First-principles data

* glassy Al$_{2}$SiO$_{5}$, reaction Al-O + HBr → Al-Br + H-O of one molecule with one Al-O bond, representative scissile bond of 1.81 Å, attacked Al center 4-fold coordinated by O, departing O 3-fold by Al, angled 110° and 115° from that bond: r2SCAN+rVV10 (remark: a learned potential made the glass) calculated gap of the cell at Γ (before the molecule comes) 4.63 eV, calculated gap of the cell at Γ (with the molecule beside it, before it reacts) 4.20 eV
* glassy Al$_{3}$O$_{3}$N, reaction Al-O + H2 → Al-H + H-O of one molecule with one Al-O bond, attack at Al bearing 2 O and 2 N, one 1.79 Å bond chosen as representative, leaving O attached to 3 Al with its other bonds 119° and 139° from it: PBE0-D3(BJ) on r2SCAN+rVV10 geometries (remark: a learned potential made the glass; the attacked bond doesn't fully break) calculated gap of the cell at Γ (at the transition state) 5.16 eV, calculated gap of the cell at Γ (in the product) 5.41 eV
* glassy LaAlO$_{3}$, reaction La-O + HCl → La-Cl + H-O of one molecule with one La-O bond, at one typical 2.67 Å bond of the attacked LaO7 unit, leaving-group O attached to 1 Al and 3 La, its other bonds at 100°, 102° and 103° to this one: PBE0-D3(BJ) on r2SCAN+rVV10 geometries (remark: a learned potential made the glass; the molecule falls apart with no barrier) calculated gap of the cell at Γ (in the product) 5.94 eV
* hydrogenated amorphous silicon carbide (SiC:H) with 42% H (modelled as Si40C44H60), reaction Si-Si + HBr → Si-Br + H-Si of one molecule with one Si-Si bond, at one 2.39 Å bond picked as typical, with the attacked Si bonded to 1 H, 2 C and 1 Si, and the leaving Si to 2 C and 2 Si at angles of 95°, 115° and 130° to the bond: r2SCAN+rVV10 (remark: the glass is a bond-switching model; the highest of 2 saddles) calculated gap of the cell at Γ (at the transition state) 2.36 eV
* glassy HfAl$_{2}$O$_{5}$, reaction Al-O + HCl → Al-Cl + H-O of one molecule with one Al-O bond, representative scissile bond of 1.85 Å, attacked Al center 4-fold coordinated by O, departing O 3-fold by Al, angled 119° and 121° from that bond: PBE0-D3(BJ) on r2SCAN+rVV10 geometries (remark: a learned potential made the glass; the molecule falls apart with no barrier) calculated gap of the cell at Γ (in the product) 6.35 eV
* glassy GeSe, reaction Ge-Ge + H2S → Ge-SH + H-Ge of one molecule with one Ge-Ge bond, at one 2.6 Å Ge–Ge bond selected for a low-lying TS, attacked centre linked to 2 Se and 1 Ge, leaving centre to 2 Se and 2 Ge with its back bonds at 103°, 110° and 127° to that bond: PBE0-D3(BJ) on r2SCAN+rVV10 geometries (remark: a learned potential made the glass) calculated gap of the cell at Γ (before the molecule comes) 1.92 eV, calculated gap of the cell at Γ (with the molecule beside it, before it reacts) 1.73 eV, calculated gap of the cell at Γ (at the transition state) 1.87 eV, calculated gap of the cell at Γ (in the product) 1.87 eV
* sp²-bonded amorphous BN, reaction B-N + H2S → B-SH + H-N of one molecule with one B-N bond, representative scissile bond of 1.51 Å, attacked B center 3-fold coordinated by N, departing N 3-fold by B, angled 102° and 125° from that bond: PBE0-D3(BJ) on r2SCAN+rVV10 geometries (remark: the glass is a bond-switching model) calculated gap of the cell at Γ (before the molecule comes) 4.25 eV, calculated gap of the cell at Γ (with the molecule beside it, before it reacts) 4.21 eV, calculated gap of the cell at Γ (in the product) 4.26 eV
* amorphous SiOC (9 at.% C, no H, modeled as Si$_{42}$C$_{10}$O$_{64}$), reaction Si-O + CH3OH → Si-OCH3 + H-O of one molecule with one Si-O bond, single typical site: bond length 1.67 Å, Si under attack with 3 O and 1 C neighbors, departing O with 2 Si neighbors and a bond angle of 131°: r2SCAN+rVV10 (remark: the glass is a bond-switching model) calculated gap of the cell at Γ (before the molecule comes) 5.06 eV, calculated gap of the cell at Γ (with the molecule beside it, before it reacts) 5.00 eV, calculated gap of the cell at Γ (at the transition state) 5.05 eV, calculated gap of the cell at Γ (in the product) 5.00 eV
* glassy GeO$_{2}$, reaction Ge-O + HCl → Ge-Cl + H-O of one molecule with one Ge-O bond, single site chosen for a low-energy product: bond length 1.74 Å, Ge under attack with 4 O neighbors, departing O with 2 Ge neighbors and a bond angle of 136°: PBE0-D3(BJ) on r2SCAN+rVV10 geometries (remark: a learned potential made the glass; the attacked bond doesn't fully break) calculated gap of the cell at Γ (at the transition state) 5.14 eV, calculated gap of the cell at Γ (in the product) 5.54 eV
* amorphous InGaZnO4, reaction Ga-O + CH3OH → Ga-OCH3 + H-O of one molecule with one Ga-O bond, at one 1.85 Å bond picked as typical, with the attacked Ga bonded to 4 O, and the leaving O to 1 Ga, 1 Zn and 1 In at angles of 112° and 119° to the bond: r2SCAN+rVV10 (remark: a learned potential made the glass; the molecule falls apart with no barrier; the attacked bond doesn't fully break) calculated gap of the cell at Γ (in the product) 1.49 eV
* glassy Si$_{4}$O$_{5}$N$_{2}$, reaction Si-O + HCl → Si-Cl + H-O of one molecule with one Si-O bond, single typical site: bond length 1.64 Å, Si under attack with 3 O and 1 N neighbors, departing O with 2 Si neighbors and a bond angle of 117°: PBE0-D3(BJ) on r2SCAN+rVV10 geometries (remark: a learned potential made the glass) calculated gap of the cell at Γ (before the molecule comes) 5.80 eV, calculated gap of the cell at Γ (with the molecule beside it, before it reacts) 5.80 eV, calculated gap of the cell at Γ (at the transition state) 5.78 eV, calculated gap of the cell at Γ (in the product) 5.93 eV
* glassy Na$_{2}$Si$_{2}$O$_{5}$, reaction Na-O + HF → Na-F + H-O of one molecule with one Na-O bond, at one 2.24 Å bond picked as typical, with the attacked Na bonded to 5 O, and the leaving O to 1 Si and 4 Na at angles of 96°, 99°, 101° and 170° to the bond: r2SCAN+rVV10 (remark: a learned potential made the glass; the molecule falls apart with no barrier; the attacked bond doesn't fully break) calculated gap of the cell at Γ (in the product) 4.12 eV
* glassy Ta$_{2}$O$_{5}$, reaction Ta-O + CH3OH → Ta-OCH3 + H-O of one molecule with one Ta-O bond, representative scissile bond of 2.03 Å, attacked Ta center 6-fold coordinated by O, departing O 3-fold by Ta, angled 130° and 135° from that bond: PBE0-D3(BJ) on r2SCAN+rVV10 geometries (remark: a learned potential made the glass; the attacked bond doesn't fully break) calculated gap of the cell at Γ (at the transition state) 5.48 eV, calculated gap of the cell at Γ (in the product) 5.49 eV